DFT results

Q: What does HSE06 give for Re on the Ti site in antiferrodistortive strontium titanium oxide (charge +2, spin 1/2, about C1 symmetry, nucleus: O with 1 Re at 1.95 Å, 1 Ti at 2.02 Å and 2 Sr at 2.72 to 2.74 Å, 1.95 Å from the atom with the most spin) (remark: some of the distortion may be the host's own)?
A: The smallest-magnitude principal value of the ¹⁷O hyperfine tensor is 7.80 MHz, the ¹⁷O A-tensor eigenvalue of intermediate magnitude is 8.47 MHz, the ¹⁷O A-tensor eigenvalue of largest magnitude is -24.8 MHz and the core-polarisation term of the isotropic ¹⁷O HFCC is 7.71 MHz.

Task: estimate the r2SCAN+rVV10 result for C on Mg's site in Mg3CdTe4 [P-43m] (an ordered alloy).
Answer: nearest-neighbor C-Mg distance (charge state -2) 2.18 Å, off-center displacement of C (charge state -2) 2.13 Å, nearest-neighbor C-Mg distance (charge state -3) 2.05 Å and off-center displacement of C (charge state -3) 2.74 Å

Q: What does HSE06 give for V_O–N complex near the a-HfO₂/a-In₂O₃ interface (2.0 Å into the amorphous HfO2 from interface 1) (remark: one site in one model; a metastable level; the defect moves or rebonds away from this site; includes a wider rearrangement of the stack; this method missed its lab check)?
A: The ε(+3/+2) − E_VBM, a-In₂O₃ is 1.75 eV.

Q: What does r2SCAN give for a free-standing [110] NW (diameter 0.78 nm) of cubic TaN (tantalum(III) nitride) [Fm3̄m] (14 atoms per repeat, as Ta7N7)?
A: The fraction of bulk bonds broken in the ideal cut (bond cutoff 2.64 Å) is 26 % and the fraction of undercoordinated atoms in the ideal bulk-cut structure is 79 %.

Q: What does harmonic transition-state theory on rev-vdW-DF2 give for the reaction CHC(O)CCHO* → CHCC(CH)O* + O* on Ir(100) (remark: this method missed its lab check on barriers; the barrier may be too low, as DFT didn't follow the whole path)?
A: The log10(k_f/s⁻¹) at 200 °C is 2.2, the log10(k_f/s⁻¹) at 300 °C is 4.1, the log10(k_f/s⁻¹) at 400 °C is 5.5 and the log10(k_rev/s⁻¹) at 300 °C, per site at unit coverages is 4.6.

Task: estimate the harmonic transition-state theory on r2SCAN+rVV10//rev-vdW-DF2 result for the bond-breaking step CH₃CCH₂* → CH₃C* + CH₂* on the Al/Cu-terminated (101) slab of θ-CuAl₂ (remark: the same calculation in rev-vdW-DF2 missed its lab check on barriers).
Answer: log10(k_f/s⁻¹) at 200 °C -3.1, log10(k_f/s⁻¹) at 300 °C -0.4, log10(k_f/s⁻¹) at 400 °C 1.6 and log10(k_rev/s⁻¹) at 300 °C, per site at unit coverages 7.4

Q: What does r2SCAN+rVV10//rev-vdW-DF2 give for solid Hf(iPr-amd)2Cl2 (molecular crystal, space group P21/c, 8 formula units per primitive cell, hypothetical packing copied from the Zr analogue) (remark: the same calculation in rev-vdW-DF2 missed its lab check on differences between like compounds)?
A: The static sublimation energy without vibrational contributions is 144.0 kJ/mol and the molar enthalpy of sublimation at T = 298 K, taken as the electronic sublimation energy minus 2RT is 139.0 kJ/mol.

Q: What does r2SCAN give for an O atom (bonded to 4 In; 3.06 Å from the defect) at interstitial H (charge +1; as a hydroxyl; nearest metals In at 2.6 Å, In at 2.7 Å, In at 2.7 Å, In at 2.9 Å and In at 2.9 Å) in In₂O₃ in the amorphous state (remark: not checked against measurements; a learned potential made the glass; without the cell's charged background, about 0.2 eV higher per unit of positive charge; with the core hole its sign may differ)?
A: The ΔE_B(O 1s, initial state) with respect to the pristine-film O average is 0.37 eV and the change in the atom's initial-state O 1s binding energy on introducing the defect is 0.08 eV.

Task: estimate the LAK on r2SCAN geometries result for an In atom (neighbours O at 2.10, 2.13, 2.16, 2.25 and 2.39 Å; nearest metal Zn at 3.19 Å; 3.67 Å from the defect) at an O vacancy (charge +1; the missing O was bonded to 1 In, 1 Ga and 2 Zn; nearest metals Ga at 2.0 Å, In at 2.1 Å, Zn at 2.7 Å, Zn at 2.8 Å and In at 3.3 Å) in amorphous InGaZnO₄ with a low mass density of 4.75 g cm⁻³ (remark: not checked against measurements; a learned potential made the glass; the isotropic part lacks core polarization; this form is never the stable one in HSE06).
Answer: isotropic hyperfine constant A_iso of ¹¹⁵In 696 MHz, ¹¹⁵In hyperfine coupling tensor principal component (smallest in magnitude) 663 MHz, intermediate-magnitude principal value of the ¹¹⁵In hyperfine tensor 667 MHz and ¹¹⁵In HFCC (largest-magnitude principal component) 756 MHz

Task: estimate the PBEsol ΔSCF on r2SCAN geometries result for a pair made of In on the Zn site and N on the Se site in zinc-blende ZnSe [F4̄3m] (charge 0, atom: N with 3 Zn at 1.99 Å and 1 In at 2.12 Å, part of the defect) (remark: such values missed their lab check).
Answer: N 1s core-level shift with respect to N_Se in the -1 charge state 0.59 eV

Task: estimate the LDA on r2SCAN+rVV10 geometries result for a shorted capacitor of wurtzite Al0.67Sc0.33N (0001) between W(110) electrodes (8 cation planes thick, ordered alloy with zigzag chains of the rarer cation, bcc W strained to fit the film, abrupt single-domain model, with 1/3 N removed for each outermost cation at its top interface, polarized toward the top interface) (remark: not checked against measurements).
Answer: change in electron barrier height at the top interface relative to the stoichiometric interface -0.34 eV

Task: estimate the PBEsol result for the band of the S-H stretch of hydrogen-bonded SH2 bonded to Zn (the lower in wavenumber of 2 such; one mode per cell) on (110) face of zinc-blende ZnS covered with one H₂S per outermost zinc atom, with one in three molecules dissociated into SH and H (1.2 nm² cell).
Answer: ω_harm 1871 cm⁻¹